Formula; Case; Theory; Remark; m*_opt (holes) [m₀]; Unscreened free-carrier plasma energy [eV]
SiGe (F-43m) with B on 1.56% of the Si sites (3.7×10²⁰ cm⁻³); ordered alloy, periodic array of neutral dopants, at the undoped r2SCAN lattice, no spin-orbit coupling; r²SCAN; the same calculation in HSE06 missed its lab check; 0.299; 1.30
boron-doped SiGe (F-43m) with a dopant concentration of 7.3×10²⁰ atoms/cm³ (3.12% of the silicon replaced); ordered alloy, periodic dopants in charge state q = 0, undoped lattice parameters from r2SCAN, w/o SOC; r²SCAN; the same calculation in HSE06 missed its lab check; 0.318; 1.78
SiGe (F-43m) with a substitutional indium concentration of 1.5×10²¹ cm⁻³ (6.25% of the germanium sublattice); ordered alloy, periodic dopants in charge state q = 0, undoped lattice parameters from r2SCAN, w/o SOC; LAK on r²SCAN geometries; "the same calculation in HSE06 missed its lab check; the mass is rough, as the band is strongly mixed"; 0.371; 2.33
boron-doped SiGe (F-43m) with a dopant concentration of 3.7×10²⁰ atoms/cm³ (1.56% of the germanium replaced); ordered alloy, periodic dopants in charge state q = 0, undoped lattice parameters from r2SCAN, w/o SOC; LAK on r²SCAN geometries; the same calculation in HSE06 missed its lab check; 0.316; 1.26